{"formula": "Pbcn Hf0.5Zr0.5O2", "case": "coherent with the (011) plane of the polar phase at +3% biaxial strain, in its own most stable orientation, one SQS supercell (Hf16Zr16O64)", "xc": "DFT (LDA)", "remark": "not checked against measurements", "ΔE vs. polar Pca21 film [meV per formula unit]": 122.1}
{"formula": "Lu-doped monoclinic ZrO2 (P21/c) with Lu on 6.25% of cation sites and charge-compensating vacancies on 1.56% of O sites", "case": "coherent with the (111) plane of the polar phase at +2% biaxial strain, in its own most stable orientation, one SQS supercell (Zr30Lu2O63)", "xc": "DFT (LDA)", "remark": "not checked against measurements", "ΔE vs. polar Pca21 film [meV per formula unit]": -8.8}
{"formula": "Zn-doped antipolar orthorhombic Pbca Hf0.5Zr0.5O2 with 3.12% Zn on the cation sites and 1.56% charge-compensating O vacancies on the O sites", "case": "coherent with the (001) plane of the polar phase at -2% biaxial strain, in its own most stable orientation, one SQS supercell (Zr16Hf15ZnO63)", "xc": "DFT-r2SCAN", "remark": "not checked against measurements", "ΔE vs. polar Pca21 film [meV per formula unit]": -37.9}
{"formula": "Ba-doped antipolar orthorhombic Pbca Hf0.5Zr0.5O2 with 3.12% Ba on the cation sites and 1.56% charge-compensating O vacancies on the O sites", "case": "coherent with the (001) plane of the polar phase at +3% biaxial strain, in its own most stable orientation, one SQS supercell (Zr16Hf15BaO63)", "xc": "DFT-PBEsol", "remark": "not checked against measurements", "ΔE vs. polar Pca21 film [meV per formula unit]": -33.8}
{"formula": "Lu-doped antipolar orthorhombic Pbca Hf0.5Zr0.5O2 with 6.25% Lu on the cation sites and 1.56% charge-compensating O vacancies on the O sites", "case": "coherent with the (001) plane of the polar phase at 0% biaxial strain, in its own most stable orientation, one SQS supercell (Hf15Zr15Lu2O63)", "xc": "r²SCAN+rVV10", "remark": "not checked against measurements", "ΔE vs. polar Pca21 film [meV per formula unit]": -11.9}
{"formula": "ZrO2, tetragonal, S.G. P42/nmc, 6.25% of cation sites occupied by Sn", "case": "coherent with the (111) plane of the polar phase at +2% biaxial strain, in its own most stable orientation, one SQS supercell (Zr30Sn2O64)", "xc": "DFT-PBEsol", "remark": "the same calculation in r2SCAN+rVV10 missed its lab check; the tetragonal cell is distorted, and is tetragonal only on average", "ΔE vs. polar Pca21 film [meV per formula unit]": 11.5}
{"formula": "monoclinic (P21/c) ZrO2 with La on 6.25% of the cation sites and Nb on 6.25% of the cation sites", "case": "clamped to the polar phase's (001) plane at 0% biaxial strain, in its own lowest orientation, one quasi-random Zr28La2Nb2O64 cell", "xc": "DFT (LDA)", "remark": "not checked against measurements", "ΔE vs. polar Pca21 film [meV per formula unit]": -15.7}
{"formula": "polar Pca2₁ phase of ZrO2 with 6.25 cat.% La and 6.25 cat.% Ta", "case": "coherent with the (001) plane of the polar phase at 0% biaxial strain, in its own most stable orientation, one SQS supercell (Zr28La2Ta2O64)", "xc": "HSE06 on r²SCAN+rVV10 geometries", "remark": "not checked against measurements", "ΔE vs. polar Pca21 film [meV per formula unit]": 0.0}
{"formula": "Ti:ZrO2 in the antipolar Pbca phase, 12.5 cation% Ti", "case": "coherent with the (001) plane of the polar phase at -2% biaxial strain, in its own most stable orientation, one SQS supercell (Zr28Ti4O64)", "xc": "r²SCAN+rVV10", "remark": "not checked against measurements", "ΔE vs. polar Pca21 film [meV per formula unit]": -25.7}
{"formula": "La-doped monoclinic HfO2 (P21/c) with La on 12.5% of cation sites and charge-compensating vacancies on 3.12% of O sites", "case": "coherent with the (001) plane of the polar phase at +2% biaxial strain, in its own most stable orientation, one SQS supercell (Hf28La4O62)", "xc": "DFT-PBEsol", "remark": "not checked against measurements; the polar phase is strongly distorted", "ΔE vs. polar Pca21 film [meV per formula unit]": -41.7}
{"formula": "Ga-doped, O-deficient tetragonal Hf0.5Zr0.5O2 (P42/nmc) with Ga on 12.5% of cation sites and compensating vacancies on 3.12% of O sites", "case": "coherent with the (001) plane of the polar phase at -2% biaxial strain, in its own most stable orientation, one SQS supercell (Hf14Zr14Ga4O62)", "xc": "HSE06 on r²SCAN+rVV10 geometries", "remark": "the same calculation in r2SCAN+rVV10 missed its lab check; the tetragonal cell is distorted, and is tetragonal only on average", "ΔE vs. polar Pca21 film [meV per formula unit]": -38.3}
{"formula": "Mg-doped monoclinic Hf0.5Zr0.5O2 (P21/c) with Mg on 6.25% of cation sites and charge-compensating vacancies on 3.12% of O sites", "case": "coherent with the (001) plane of the polar phase at +2% biaxial strain, in its own most stable orientation, one SQS supercell (Hf15Zr15Mg2O62)", "xc": "HSE06 on r²SCAN+rVV10 geometries", "remark": "not checked against measurements", "ΔE vs. polar Pca21 film [meV per formula unit]": -94.7}
{"formula": "tetragonal (P42/nmc) HfO2 with Nd on 6.25% of the cation sites and compensating vacancies on 1.56% of the O sites", "case": "clamped to the polar phase's (111) plane at -2% biaxial strain, in its own lowest orientation, one quasi-random Hf30Nd2O63 cell", "xc": "r²SCAN+rVV10", "remark": "this method missed its lab check; the tetragonal cell is distorted, and is tetragonal only on average", "ΔE vs. polar Pca21 film [meV per formula unit]": 10.0}
{"formula": "monoclinic (P21/c) Hf0.5Zr0.5O2 with Sc on 12.5% of the cation sites and compensating vacancies on 3.12% of the O sites", "case": "clamped to the polar phase's (001) plane at +2% biaxial strain, in its own lowest orientation, one quasi-random Hf14Zr14Sc4O62 cell", "xc": "r²SCAN+rVV10", "remark": "not checked against measurements", "ΔE vs. polar Pca21 film [meV per formula unit]": -65.6}
{"formula": "polar orthorhombic (Pca21) HfO2 with Gd on 6.25% of the cation sites and compensating vacancies on 1.56% of the O sites", "case": "coherent with the (111) plane of the polar phase at +3% biaxial strain, in its own most stable orientation, one SQS supercell (Hf30Gd2O63)", "xc": "r²SCAN+rVV10", "remark": "not checked against measurements", "ΔE vs. polar Pca21 film [meV per formula unit]": 0.0}
{"formula": "P21/c ZrO2 with 12.5% of the cations replaced by Ce", "case": "coherent with the (001) plane of the polar phase at -2% biaxial strain, in its own most stable orientation, one SQS supercell (Zr28Ce4O64)", "xc": "HSE06 on r²SCAN+rVV10 geometries", "remark": "not checked against measurements; the monoclinic phase is strongly distorted", "ΔE vs. polar Pca21 film [meV per formula unit]": -30.4}